First-principles data

compound	space group	case	theory	remark	result
NbWS3Te	No. 25	-	optB88-vdW	-	density of states within about 0.4 eV of the Fermi energy 0.495 states/eV per atom
Fe5Pt3	Cmmm	neutral Fe-on-Pt antisite (next to 8 Fe and 4 Pt), 32-atom cell	GGA-PBEsol	-	density of states within about 0.4 eV of the Fermi energy 1.060 states/eV per atom; spin polarization near EF -34.92 %; net spin magnetic moment per cell 60.62 μ_B; maximum atom-resolved spin moment 2.768 μ_B
B1 niobium(IV) carbide	-	La substitutional on Nb (LaNb), 1-in-27 replacement	SOGGA	-	density of states within about 0.4 eV of the Fermi energy 0.373 states/eV per atom
TiNb5C3	No. 146	neutral C vacancy defect (VC), 36-atom supercell	HSE	-	density of states within about 0.4 eV of the Fermi energy 0.380 states/eV per atom
IrAl3	P63/mmc	Li substituting for Ir, 12.5% Li	HSEsol	-	density of states within about 0.4 eV of the Fermi energy 0.199 states/eV per atom
Rh3NiZn4	No. 123	Au substitutional on Rh (AuRh) (8-fold site), 1-in-12 replacement	GGA-PBEsol	doubtful	density of states within about 0.4 eV of the Fermi energy 0.545 states/eV per atom
beta-tungsten diphosphide	-	-	r²SCAN	-	density of states within about 0.4 eV of the Fermi energy 0.164 states/eV per atom
CaAg5F8	No. 82	Cu substitutional on Ag (CuAg) (4-fold site), 1-in-10 replacement	HSE	doubtful: the cells may be in different spin or electronic states, so their differences needn't come from the stated change	density of states within about 0.4 eV of the Fermi energy 0.000 states/eV per atom
Fe3Co3Pt	No. 107	-	r²SCAN	-	density of states within about 0.4 eV of the Fermi energy 0.735 states/eV per atom; spin polarization near EF -65.63 %
Cu5AuSn2	Amm2	-	GGA-PBEsol	-	density of states within about 0.4 eV of the Fermi energy 0.268 states/eV per atom
Ni5Cu2Au2	No. 71	-	WC	-	density of states within about 0.4 eV of the Fermi energy 1.381 states/eV per atom; spin polarization near EF -42.89 %; maximum atom-resolved spin moment 0.399 μ_B
Ni8Sn2Sb	No. 71	neutral Ni vacancy defect (VNi) (10-fold site), 33-atom supercell	r²SCAN	-	density of states within about 0.4 eV of the Fermi energy 0.764 states/eV per atom
PtPd4InGe	No. 123	Ag substitutional on Pt (AgPt), 1-in-4 replacement	HSE12	-	density of states within about 0.4 eV of the Fermi energy 0.187 states/eV per atom
Ni4AlGe	No. 26	In substitutional on Al (InAl), 1-in-4 replacement	HSE	-	density of states within about 0.4 eV of the Fermi energy 0.292 states/eV per atom
Ti5B2Se	I4/mcm	-	r²SCAN	-	density of states within about 0.4 eV of the Fermi energy 0.996 states/eV per atom
Zr3Pt2PdZn3	No. 157	-	DFT-LDA	-	density of states within about 0.4 eV of the Fermi energy 0.647 states/eV per atom
ScNi5Al4	P4/mmm	-	DFT-LDA	-	density of states within about 0.4 eV of the Fermi energy 0.504 states/eV per atom
HfRh4Zn2Si	P4/mmm	Al substituting for Si, 1 in 4	optPBE-vdW	-	density of states within about 0.4 eV of the Fermi energy 0.238 states/eV per atom
Mo12PtSi3	No. 47	neutral Mo vacancy defect (VMo) (site 5 of 5), 32-atom supercell	SOGGA11	-	density of states within about 0.4 eV of the Fermi energy 0.633 states/eV per atom
PdAu3In3Sn3	No. 156	neutral Au vacancy defect (VAu) (next to 1 Au, 1 In and 6 Sn), 30-atom supercell	r²SCAN	-	density of states within about 0.4 eV of the Fermi energy 0.346 states/eV per atom
Rb2TaF2Br4	No. 12	Te substitutional on Br (TeBr) (site 2 of 2), 1-in-16 replacement	TASK	-	density of states within about 0.4 eV of the Fermi energy 0.257 states/eV per atom
Au6In3Sb2	P21/c	-	rev-vdW-DF2	-	density of states within about 0.4 eV of the Fermi energy 0.335 states/eV per atom
L12 PtNi3	Pm-3m	Li substituting for Pt, 1 in 8	mBEEF	-	density of states within about 0.4 eV of the Fermi energy 0.715 states/eV per atom; spin polarization near EF -55.35 %; net spin magnetic moment per cell 22.01 μ_B; maximum atom-resolved spin moment 0.885 μ_B
In2Al4N3P3	No. 1	Zn substitutional on In (ZnIn) (site 1 of 2), 1-in-4 replacement	DFT-LDA	-	density of states within about 0.4 eV of the Fermi energy 0.125 states/eV per atom